O vacancy with 2 N in place of 2 O beside it near the interface of orthorhombic HfO2(100) on amorphous SiO2, orthorhombic HfO2 side, distance to interface 1 = 0.7 Å; HSE06 (remark: one site in one model); net spin moment (charge state 0): 0.00 μB
interstitial C near the interface of SiO2 on the polar faces of 4H-SiC (model 3), 1.5 Å into the 4H-SiC from interface 1, the Si face, (0001), of 4H-SiC against SiO2, bonded to 2 C + 1 Si at charge +2, bonded to 1 C + 3 Si at charge -2; HSE06 (remark: one site in one model); net spin moment (charge state 0): 2 μB; length of the C atom's shortest bond, to C (charge state 0): 1.401 Å; intrinsic atomic orbital (IAO) charge of the C atom (charge state 0): -0.61 e; largest Hirshfeld spin of one atom, on C (charge state 0): 0.58 μB